Computed values

* the reaction Rh(C2H4)2Cp(g) + 1/2 CH3OH(g) → Rh(s) + CpH(g) + 2 C2H4(g) + 1/2 HCHO(g): r2SCAN+rVV10//rev-vdW-DF2 (remark: this method missed its lab check, putting depositions too far uphill) E_elec(products) − E_elec(reactants) 1.14 eV, ΔrG at 200 °C, pi = 1 bar for every gas -0.51 eV, ΔrG at 300 °C, pi = 1 bar for every gas -0.82 eV, ΔrG at 400 °C, pi = 1 bar for every gas -1.12 eV
* amorphous In-Ga-Zn-O (In:Ga:Zn = 1:3:6), In atom (bonded to 5 O; 3.42 Å from the defect) at interstitial H (charge -1; as H on metal; nearest metals Zn at 1.7 Å, Zn at 1.7 Å, Zn at 3.1 Å, Zn at 3.1 Å and Zn at 3.3 Å): LAK on r2SCAN geometries (remark: such values missed their lab check, which had only other elements; a learned potential made the glass; usually not the lowest form at this charge; the sign means little, as η is near 1) ¹¹⁵In C_Q -180 MHz
* cubic Sc2O3 (Ia-3), Si on O's site: DFT-r2SCAN Bader charge of the Si atom in charge state +6 3.31 e, Bader charge of the Si atom in charge state +4 1.88 e, Bader charge of the Si atom in charge state +3 1.84 e, Bader charge of the Si atom in charge state 0 -0.58 e, Bader charge of the Si atom in charge state -1 -0.92 e, Bader charge of the Si atom in charge state -2 -1.55 e
* IrO2 (P42/mnm, no. 136), Mn interstitial: DFT-r2SCAN q_Bader(Mn) 1.45 e, magnetic moment on the Mn atom 3.47 Bohr magnetons, relaxation volume ΔV_rel 11.8 Å³, minimum Mn-O distance 1.94 Å, minimum Mn-Ir distance 2.50 Å
* C (Fd-3m, no. 227), Te substitutional, charge -1, 1 unpaired electron, Te relaxed off the site: PBEsol (partly with r2SCAN force constants) + T-matrix (remark: not checked against measurements; leaves out scattering by the defect's spin or reorientation; from a small supercell, whose images affect the defect strongly) lowest resonance frequency of phonon scattering from scattering phase shifts, sharp and broad resonances alike 5.2 THz
* atomistic model 2 of the all-amorphous SiO2-on-InGaZnO4 stack, O atom (bonded to 2 Si at 1.72 to 1.73 Å and 1 In at 2.19 Å; 4.6 Å from the defect's centre; 0.3 Å into the amorphous SiO2 from the interface) at an O vacancy (charge +2; 2.9 Å into the amorphous SiO2 from the interface) in a stack: HSE06 ΔSCF (remark: atoms' shifts narrowly missed their lab check; one small model of the interface; includes a wider rearrangement of the stack; atoms move off their sites; not converged with the cell's size) O 1s core-level shift relative to the same atom in the defect-free structure 3.25 eV
* reaction MoO2(acac)2* → MoO(acac)2* + O* on Mo(110) precovered with 1.7 acac per nm², 1.75 nm² cell, acac: acetylacetonate: rev-vdW-DF2 (remark: this method missed its lab check on clean surfaces' barriers; the saddle has no imaginary mode on a rigid slab; the layer rearranges into a higher form than its reference, and a lower one may exist; the search may have missed a lower arrangement of the layer) activation energy from the adsorbed reactant 0.82 eV, transition-state energy relative to the gas-phase reactant -4.62 eV, transition-state energy relative to that on the clean surface, both referenced to the gas phase 1.19 eV
* C-type Y2O3, Fe-for-Y substitution, charge -2, spin 3/2, on the Y site with 6 O at a mean 2.28 Å, about C1 symmetry, nucleus: Fe with 3 O at 1.96 to 2.14 Å, part of the defect and with the most spin: DFT-HSE06 integrated spin magnetization in the atom's Voronoi volume 3.229 electrons, spin-up minus spin-down s occupation in the atom's PAW sphere -0.001 electrons, p-orbital spin population in the atom's PAW sphere 0.007 electrons, d-projected spin magnetization within the atom's PAW sphere 3.299 electrons
* gaseous Co(CO)2(NO)(N2), name: dicarbonyl(dinitrogen)(nitrosyl)cobalt: binary-encounter-Bethe (BEB) theory on Hartree-Fock orbitals with an ωB97M-V threshold (remark: not checked against measurements; its ionization threshold is unsure; spin-contaminated) Maxwellian electron-impact ionization rate coefficient at Te = 2 eV 3.5e-16 m³/s, Maxwellian electron-impact ionization rate coefficient at Te = 3 eV 2.1e-15 m³/s
* GaP (F-43m, no. 216), in shear on (111) along [1-10], other stresses relaxed: DFT-r2SCAN lowest vibrational frequency of a small supercell strained 28% in shear (rigid translations removed, imaginary shown as negative) 2.26 THz
* a-In2O3, one H2 molecule, at one cell's bottleneck, in a ring of 4 In and 4 O atoms, centred 1.42 Å from the nearest atom of the undisturbed glass, closest contact H to O 1.79 Å, at the transition state: r2SCAN+rVV10 (remark: a learned potential made the glass; for the intact gas, which may also react with the glass) maximum guest harmonic frequency in the frozen-host approximation 3950 1/cm, 2nd highest harmonic eigenfrequency of the guest with the glass immobilised 1130 1/cm, 3rd highest harmonic frequency of the guest (host atoms fixed) 750 1/cm, ω_harm of the guest (4th highest mode, fixed host) 540 1/cm, ω_harm of the guest (5th highest mode, fixed host) 460 1/cm
* the aqueous cleavage of the Ge-H bond of Ge(GeH3)3-H (a cluster model of germanium) by F⁻ with NH4⁺, 3 further explicit waters, etchant at 1 mol/L, its parts already together, direct path with no adduct: LC-ωPBE-D3(BJ)/SMD//B3LYP-D4 (remark: this method missed its lab check; the change with temperature is unreliable; ωB97M-V's barriers for Ge and SiGe are far above those from measured etch rates) log10(k_Eyring/s⁻¹) per bond at 80 °C with 1 mol/L pre-associated etchant -11.7